Within r2SCAN+rVV10, a (130)-oriented surface of Na₂Hf₃Te₆ (sodium hafnium telluride) (C2/m, #12) is found to have a workfunction of 3.99 eV.

A (111)-oriented surface of HoNiGe₃ (holmium nickel germanide) (Cmmm, #65) (non-spin-polarized) was studied in r2SCAN meta-GGA, where its workfunction equals 4.04 eV.

Experiment gives the (111) surface of Au (Fm-3m) a work function of 5.3 eV (single crystal, (111) face). The (111) surface of Au (Fm-3m) was studied in r2SCAN+rVV10, where its workfunction equals 5.28 eV.

Within r2SCAN meta-GGA, a (101̄0)-oriented surface of NbW₈ intermetallic (R3̄, #148) is found to have a workfunction of 4.76 eV.